DFT results

With HSE06 on r²SCAN geometries, we obtain for α-Ga2O3 (R-3c) with Ce on 3.12% of the Ga sites (1.3×10²¹ cm⁻³) (periodic array of neutral dopants, at the undoped r2SCAN lattice, no spin-orbit coupling) (remark: not checked against measurements; the valence band edge is ill-defined) a calculated centroid of the lowest majority-spin in-gap impurity band above the VBM of 0.18 eV, a calculated bottom of the lowest majority-spin impurity band in the gap, above the valence band edge of 0.04 eV, a calculated lowest spin-majority gap impurity band, upper edge above the VBM of 0.28 eV, an occupancy of the lowest majority-spin impurity band in the band gap of 100 %, a Ce-projected weight of the lowest spin-majority gap impurity band of 7 % and a share on Ce's neighbours of the lowest majority-spin impurity band in the gap of 46 %.
With LAK on r²SCAN geometries, we obtain for oxygen-doped 4H-SiC (P6_3mc) containing 1.3×10²¹ cm⁻³ of substitutional O_Si (2.78% of that sublattice) (q = 0 dopants repeated periodically, hexagonal site bonded to 4 C, r2SCAN lattice constants of the undoped host, Cₛ site symmetry, spin-orbit omitted) (remark: not checked against measurements; another form is close in energy, and other methods may prefer it) a calculated centroid of the lowest majority-spin in-gap impurity band above the VBM of 0.03 eV, a calculated bottom of the lowest majority-spin impurity band in the gap, above the valence band edge of -0.10 eV, a calculated lowest spin-majority gap impurity band, upper edge above the VBM of 0.21 eV, an occupancy of the lowest majority-spin impurity band in the band gap of 100 %, an O-projected weight of the lowest spin-majority gap impurity band of 19 % and a share on O's neighbours of the lowest majority-spin impurity band in the gap of 37 %.